{"formula": "MgCoO2", "sg": "Cm", "xc": "r2SCAN+rVV10", "largest spin moment on one atom [μB]": 2.556}
{"formula": "CrNiO4", "sg": "No. 63", "case": "ε_[100] = -1%, uniaxial", "xc": "r²SCAN", "largest spin moment on one atom [μB]": 1.584, "energy relative to the unstrained cell [meV/atom]": 0.702, "uniaxial stress, positive in tension [GPa]": -1.908}
{"formula": "VS2", "case": "2D sheet", "xc": "PBEsol+U", "largest spin moment on one atom [μB]": 1.212}
{"formula": "Cr2O3", "sg": "R-3c", "case": "+2.4% shear strain between [11-20] and [1-100]", "xc": "RPBE", "largest spin moment on one atom [μB]": 2.454, "experiment": "unstrained Cr2O3 (R-3c): ordered moment 2.8 μB (for Cr, 4.2 K)"}
{"formula": "Mn3CdSe4", "sg": "No. 156", "case": "+1.6% equibiaxial strain in (0001)", "xc": "GGA-PBE", "largest spin moment on one atom [μB]": 4.294, "energy relative to the unstrained cell [meV/atom]": 3.115, "mean in-plane stress, positive in tension [GPa]": 1.184}
{"formula": "YMnF6", "sg": "P42/mcm", "xc": "r²SCAN", "largest spin moment on one atom [μB]": 3.750}
{"formula": "HfZrMo2O8", "sg": "Pmmm", "xc": "BLYP", "largest spin moment on one atom [μB]": 1.767}
{"formula": "GaCo2Fe", "sg": "No. 65", "case": "+1% equibiaxial strain in (001)", "xc": "GGA-PBEsol", "largest spin moment on one atom [μB]": 2.750, "energy relative to the unstrained cell [meV/atom]": 1.466, "mean in-plane stress, positive in tension [GPa]": 2.211}